P at the Σ9 (221)[1$\bar{1}$0] symmetric tilt boundary in face-centred cubic Cu, 1.3 solute atoms per nm² | PBEsol (remark: the same calculation in r2SCAN missed its lab check) | min. E$_{seg}$, E(most stable segregation site) − E(most stable site in bulk Cu) -0.58 eV
amorphous phase of InGaZnO$_{4}$ (270 K/ps quench), Ga atom (bonded to 4 O; 3.29 Å from the defect) at an O vacancy holding one H (charge +1; as H on metal; the missing O was bonded to 2 In and 1 Zn; nearest metals Zn at 1.9 Å, In at 2.1 Å, In at 2.3 Å, Ga at 3.2 Å and Ga at 3.3 Å) | r²SCAN (remark: not checked against measurements; a learned potential made the glass; without the cell's charged background, about 0.2 eV higher per unit of positive charge; with the core hole its sign may differ) | initial-state gallium 1s core-electron binding energy minus its mean value in the film without defects 0.13 eV | initial-state ΔBE(Ga 1s) vs. the same atom without the defect 0.14 eV
reaction Si3H8* + Cl* → SiH3SiH2SiH2* + HCl* on Sc/Si-terminated ScSi(010) (axes c < a < b) | RPBE//rev-vdW-DF2 (remark: the program warned about an electronic state; freeing the products takes more than this barrier; only an estimate, as no saddle converged; a reactant or product has no intact minimum) | activation energy relative to the separately adsorbed reactants 2.13 eV
alpha-quartz SiO2 in P3221, interstitial F next to interstitial F, charge -1, spin 1/2, about C1 symmetry, nucleus: Si with 2 F at 1.66 to 1.70 Å and 4 O at 1.68 to 1.85 Å, 1.85 Å from the atom with the most spin | HSE06 (remark: this charge is never the stable one; HSE06, which gave the structure, may spread the hole too far) | integrated spin magnetization in the atom's Voronoi volume -0.011 electrons | s contribution to the site's PAW-sphere spin magnetisation -0.002 electrons | l = 1 component of the spin population in the atom's PAW sphere -0.006 electrons | atomic d spin population ρ$_{d}$ (PAW sphere) -0.004 electrons
aqueous-phase deprotonation reaction [Ru(C$_{3}$H$_{4}$N$_{2}$)(H$_{2}$O)$_{5}$]²⁺ → [Ru(C$_{3}$H$_{4}$N$_{2}$)(OH)(H$_{2}$O)$_{4}$]⁺ + H⁺, ligand, in any protonation state: imidazole | LC-ωPBE-D3(BJ)/SMD//B3LYP-D4 with no outer waters and a literature proton hydration energy (remark: the same calculation in ωB97M-V/SMD missed its lab check; the method's mean absolute error on like measurements is 4.1 log units) | dissociation constant (pKa, 25 °C) 12.1
second intermediate minimum on the reaction path for Si–N bond rupture by H2O with NH$_{3}$ assistance in the water-solvated SiN_x model cluster Si(NH$_{2}$)$_{2}$F-NHSiH$_{3}$, 3 further explicit waters, etchant at 1 mol/L, associative path; at this point: adduct | B3LYP-D4/C-PCM | length of the Si–N bond to the leaving group 1.738 Å | new Si–O bond length 1.670 Å | angle between the newly formed bond and the leaving-group bond 119 deg
the aqueous equilibrium [Pt(OH)4(H2O)2] ⇌ [Pt(OH)5(H2O)]⁻ + H⁺ | ωB97M-V/SMD//B3LYP-D4 with no outer waters and a literature proton hydration energy (remark: this method missed its lab check; the method's mean absolute error on like measurements is 4.1 log units) | dissociation constant (pKa, 25 °C) 3.7 | ΔG° of reaction at 25 °C 21.0 kJ mol⁻¹
gas-phase dissociative ionization e⁻ + Si(OMe)3(OCH2CF3) → Si(OMe)3 + OCH2CF3⁺ (rearranged) + 2 e⁻ | r2SCAN-D4//ωB97X-D3(BJ) (remark: not checked against measurements) | minimum energy thermochemically required for the reaction at 0 K 13.02 eV
tantalum in Im$\bar{3}$m, No. 229 | PBEsol on rescaled r2SCAN geometries (remark: not checked against measurements) | area-normalised bulk conductance in the ballistic limit ([011] direction, 300 K) 1.79 ×10¹⁵ S/m²
the gas-phase dissociative ionization e⁻ + WCl2(OH) → WCl2⁺ + OH + 2 e⁻ | B2GP-PLYP-D3(BJ)//ωB97X-D3(BJ) (remark: not checked against measurements) | minimum energy thermochemically required for the reaction at 0 K 12.82 eV
gas-phase reaction [Sn(OMe)4]2 → 2 Sn(OMe)4 | a collision-limit estimate on r2SCAN-D4//PBE0-D3(BJ) (remark: not checked against measurements) | log10 k$_{∞}$ (s⁻¹), upper bound, 200 °C 4.0 | log10 k$_{∞}$ (s⁻¹), upper bound, 300 °C 6.8 | log10 k$_{∞}$ (s⁻¹), upper bound, 400 °C 8.7
one Li atom on free-standing graphene with a 555-777 divacancy, where it lands | r2SCAN+rVV10 (remark: this method missed its lab check) | distance of the atom from the monolayer mid-plane 1.57 Å
indium phosphide, Hf-on-In substitution (HfIn), charge +1, no free-carrier scattering, 1e20 defects/cm³ | r2SCAN + T-matrix and Boltzmann transport (remark: this method missed its lab check on dopants that give free carriers; the defect's scattering is probably a little low) | lattice thermal conductivity at 300 K with a boundary scattering length of 20 nm 4.27 W m⁻¹ K⁻¹ | lattice thermal conductivity at 300 K with a boundary scattering length of 100 nm 10.1 W m⁻¹ K⁻¹ | lattice thermal conductivity at 300 K with a boundary scattering length of 1000 nm 20.0 W m⁻¹ K⁻¹
clean (110) facet of Mo, reaction Mo(MeCp)(CO)2(NO) → Mo(MeCp)(CO)2(NO)* (between the inhibitors; Mo(MeCp)(CO)2(NO) = dicarbonyl(methylcyclopentadienyl)(nitrosyl)molybdenum) at a full inhibitor layer of butanethiol (bound by BuSH → C4H9S* + ½ H2; 5.9 per nm²), less one molecule per cell,, 1.54 nm² cell, gas at 10 Pa | transition-state theory on rev-vdW-DF2//r2SCAN+rVV10 (remark: not checked against measurements; from a constrained structure, not a true saddle; other bonds change too; the inhibitors move aside, over an unknown barrier; the top may be a constrained point on the way into the layer; with estimated vibrations) | log10(r$_{net}$ / s⁻¹) per site at 150 °C, competing reactions neglected -12.6 | log10(r$_{net}$ / s⁻¹) per site at 250 °C, competing reactions neglected -10.6 | log10(r$_{net}$ / s⁻¹) per site at 350 °C, competing reactions neglected -9.2
1H-WS$_{2}$ monolayer, free-standing, with one top-side S point vacancy and one K atom, where it lands from above, in a periodic sheet of 80 atoms | r2SCAN+rVV10 | HOMO energy referenced to vacuum at the atom-bearing face -4.22 eV | energy of the lowest unoccupied state referenced to the atom-side vacuum level -3.63 eV
Sc$_{3}$Ni$_{2}$Si$_{3}$ (scandium nickel silicide) in Cmcm, No. 63, r2SCAN structure, axes a < b < c | PBEsol + Boltzmann transport with a constant relaxation time (remark: the same calculation in r2SCAN missed its lab check on Hall coefficients for a constant mean free path) | ordinary low-field Hall coefficient R$_{H}$ for B ∥ a at 295 K (negative for electrons) -3.23 ×10⁻¹⁰ m³/C | initial slope dρ_H/dB of the ordinary Hall resistivity for B ∥ b at 295 K (negative if electron-like) 4.76 ×10⁻¹⁰ m³/C | initial slope dρ_H/dB of the ordinary Hall resistivity at 295 K for B ∥ c (negative if electron-like) 9.53 ×10⁻¹⁰ m³/C | orientationally averaged weak-field ordinary Hall coefficient at 295 K 3.69 ×10⁻¹⁰ m³/C
hafnium disilicide in Cmcm, No. 63, 0.2 at.% excess Si | r2SCAN + dilute-defect thermodynamics (remark: this method missed its lab check on diffusion in compounds) | apparent activation energy of b-axis diffusion at 300 °C, Si vacancy mechanism, formation plus migration 2.71 eV | Q$_{eff}$ ∥ b (300 °C, Hf antisite-vacancy pair, formation + migration) 7.53 eV | sum of effective formation and migration energies for Si interstitial diffusion along b at 300 °C 4.60 eV
4H-silicon carbide in P6$_{3}$mc, No. 186, Ta at an interstitial site ($\mathrm{Ta_{i}}$), net spin 0 μB at charge +3 and 1 μB at charge +2 | HISS (remark: such values missed their lab check) | emission bandwidth at 0 K for electron capture by a center of charge +3 0.36 eV | FWHM at 0 K of the luminescence from hole capture by a centre of charge +2 0.33 eV
β-Ga2O3 in C2/m, Al on Ga's site next to interstitial O, charge -1, spin 1/2, on the Ga site with 6 O at a mean 2.00 Å, about C1 symmetry, nucleus: O with 1 Al at 1.81 Å and 2 Ga at 1.88 to 1.93 Å, 2.12 Å from the atom with the most spin | HSE06 (remark: this charge is never the stable one) | isotropic part of the ¹⁷O hyperfine tensor -57.4 MHz | anisotropic ¹⁷O hyperfine coupling constant b (A∥ = a + 2b) -31.2 MHz | e²qQ/h for ¹⁷O 2.95 MHz | EFG asymmetry (V$_{xx}$ − V$_{yy}$)/V$_{zz}$ 0.26 | integrated spin magnetization in the atom's Voronoi volume 0.171 electrons | s contribution to the site's PAW-sphere spin magnetisation 0.008 electrons
single Fe atom on free-standing monolayer 1H-MoSe$_{2}$ with one Se of the top layer substituted by O, where it lands from above, in a periodic sheet of 81 atoms | r2SCAN+rVV10 | HOMO energy referenced to vacuum at the atom-bearing face -4.42 eV | energy of the lowest unoccupied state referenced to the atom-side vacuum level -4.04 eV
clean Co(0001) single-crystal surface, ordered monolayer of the sulfonic acid C12H26O3S (R-SO3H → RSO3* + ½ H2, R = dodecyl), 4.76 molecules per nm², 1 per cell | optB88-vdW on rev-vdW-DF2 geometries (remark: this kind of calculation missed its lab check; such changes were mostly too negative; noisy by about 0.05 eV) | work function change upon coating -0.74 eV
silver in Fm$\bar{3}$m, No. 225, As_Ag at the (111) intrinsic stacking fault | r2SCAN (VASP) (remark: not checked against measurements) | E$_{seg}$ at the site nearest the fault plane, negative for binding -0.044 eV
gaseous Mo(CO)2, name: dicarbonylmolybdenum | B2GP-PLYP-D3(BJ)//ωB97X-D3(BJ) (remark: not checked against measurements) | VDE of the anion 1.46 eV
interstitial O at the (103)[010] symmetric tilt grain boundary in C11b WSi2, one solute atom per 1.00 nm² | RPBE (remark: not checked against measurements) | ground-state-site segregation energy from an interstitial site in bulk WSi$_{2}$ (negative if energetically favourable) -1.36 eV
w-Al$_{0.67}$Sc$_{0.33}$N(0001) capacitor (Al(111) electrodes, shorted, V = 0), 8 cation planes thick, ordered alloy with zigzag chains of the rarer cation, fcc Al strained to fit the film, abrupt single-domain model, with 1/3 N removed and 1/3 O added for each outermost cation at its top interface, polarized away from the top interface | PBEsol with a finer k-mesh on r2SCAN+rVV10 geometries (remark: the same calculation in HSE06 missed its lab check) | Φ$_{n}$ (P pointing away from the interface) 0.60 eV | electron Schottky barrier height with polarization pointing toward the interface 0.85 eV | hole barrier height for polarization directed away from the interface 2.24 eV | hole injection barrier at the electrode to which the polarization points 1.99 eV
aluminum in Fm$\bar{3}$m, No. 225, exchange of a solute Ag atom with a neighboring Al vacancy, 2.83 Å jump with fractional vector 0, 0.5, 0.5 | RPBE + a wind-force scattering model (remark: the same calculation in r2SCAN missed its lab check) | electromigration wind-force coefficient K, Z*$_{wind}$ × ρ, with j parallel to the jump vector (negative = force in the direction of electron flow) -83 μΩ·cm
uncovered (0001) face of ruthenium, surface Ru atom (bonded to 9 Ru, and to C and Ru of the adsorbate; 0.1 Å below the adsorbate-free surface's top heavy atom) beside reacted tricarbonyl(2,3-dimethylbutadiene)ruthenium (split into C8H10O2Ru (on Ru) and CO (on Ru)), coverage 0.99 per nm² | r2SCAN on r2SCAN+rVV10 geometries (remark: other products may be lower) | ground-state QTAIM charge of Ru 0.01 e | final-state Bader charge of Ru, including the core-hole charge -0.30 e
2H-MoS2 in P63/mmc, La on Mo's site | DD-RSH-CAM (remark: this method missed its lab check) | max. stable charge state q 0.00 e
NH$_{2}$/NH-terminated amorphous Si$_{3}$N$_{4}$ (4.3 NH$_{2}$/nm², 4.3 NH/nm²), reaction Mo(CO)6 → Mo(CO)5* + CO at a full inhibitor layer of 2,2,6,6-tetramethyl-3,5-heptanedione (enol) (bound by Hthd + NH2* → C11H19O2* + NH3; 1.7 per nm²), 1.16 nm² cell, gas at 10 Pa | transition-state theory on HSE06-D3(BJ)//r2SCAN+rVV10 (remark: not checked against measurements; from a constrained structure, not a true saddle; its edge-sharing tetrahedra may be unusually reactive; one patch of a glass that a learned potential made; the final products' energy is unknown; the slab has a lower form; with estimated vibrations) | log10(r$_{net}$ / s⁻¹) per site at 150 °C, competing reactions neglected -65.2 | log10(r$_{net}$ / s⁻¹) per site at 250 °C, competing reactions neglected -52.8 | log10(r$_{net}$ / s⁻¹) per site at 350 °C, competing reactions neglected -44.3
scandium trialuminide in Pm$\bar{3}$m, No. 221, C interstitial migration, at the highest saddle for diffusion in three dimensions, C next to 3 Al and 2 Sc | r²SCAN | energy ħω of the lower of the two C modes transverse to the diffusion path (frozen lattice) 52 meV | higher C vibrational frequency ħω normal to the jump path in a rigid host lattice 102 meV
gaseous SiF(OMe)⁻, doublet, anion of: fluoro(methoxo)silicon | ωB97X-D3(BJ) (remark: the ion is at best metastable) | Si partial atomic charge (Hirshfeld) -0.32 e | F partial atomic charge (Hirshfeld) -0.31 e | Hirshfeld charge on the methoxy ligand -0.38 e | Hirshfeld spin population on the Si atom 0.83 | Hirshfeld spin population on the F atom 0.06 | sum of Hirshfeld atomic spin populations over the methoxo ligand 0.12
N dangling bond bonded to three Ga, close to the interface of Si$_{3}$N$_{4}$ on polar GaN faces, 1.0 Å into the GaN from interface 2, the N face, (000-1), of GaN against Si3N4 | HSE06 (remark: one site in one model; this method failed its lab check on Si and SiC) | (0/-1) charge transition level above the VBM of GaN 1.32 eV | thermodynamic transition level (0/-1), energy below the conduction band edge of GaN 1.89 eV | ε(0/-1) − E$_{VBM}$, a-Si$_{3}$N$_{4}$ 1.05 eV | trap level (0/-1) below E$_{C}$ of a-Si$_{3}$N$_{4}$ 3.40 eV